Computed values

When ZnMn2Li3As3 (space group P3m1) is calculated with r2SCAN+rVV10, the calculated band gap E_g is 1.12 eV. When Cr3O4F2 (space group P4_2/mnm) is calculated with r2SCAN+rVV10, the maximum on-site magnetic moment is 2.27 Bohr magnetons, the μ_0M_s is 1.04 T, the absolute spin polarisation at the Fermi level is 100 % and the lowest energy among non-FM spin configurations, referenced to FM is 39 meV per magnetic atom.